DFT results

HSE06 on r2SCAN geometries predicts that a Zn atom (bonded to 4 O; 3.20 Å from the defect) at an O vacancy (charge +2; the missing O was bonded to 1 In, 1 Ga and 1 Zn; nearest metals Zn at 1.7 Å, In at 2.1 Å, Ga at 2.9 Å, Zn at 3.2 Å and Zn at 3.5 Å) in amorphous InGaZnO4 quenched at 270 K/ps (remark: such values missed their lab check; a learned potential made the glass; includes a lasting rearrangement of the glass) has a ⁶⁷Zn NMR quadrupolar coupling parameter C_Q of -26.4 MHz.